Calculated properties

Within r2SCAN, a Ga atom (bonded to 4 O; 3.62 Å from the defect) at an O vacancy holding two H (charge 0; as two H on metals; the missing O was bonded to 3 Ga; nearest metals Ga at 1.9 Å, Ga at 1.9 Å, Ga at 2.1 Å, Ga at 3.1 Å and Ga at 3.6 Å) in non-crystalline In-Ga oxide of metal composition In:Ga = 1:5 (remark: such values missed their lab check; a learned potential made the glass) is found to have a ⁷¹Ga quadrupole coupling constant (C_Q) of -19.0 MHz and an EFG asymmetry parameter η of 0.86. Within HSE06 on r2SCAN geometries, a Ga atom (bonded to 4 O; 3.69 Å from the defect) at interstitial H (charge +1; as a hydroxyl; nearest metals Ga at 2.4 Å, Ga at 2.5 Å, Ga at 2.9 Å, Ga at 3.1 Å and Zn at 3.3 Å) in non-crystalline Ga-Zn oxide of metal composition Ga:Zn = 5:1 (remark: such values missed their lab check; a learned potential made the glass) is found to have a ⁷¹Ga quadrupole coupling constant (C_Q) of -19.8 MHz.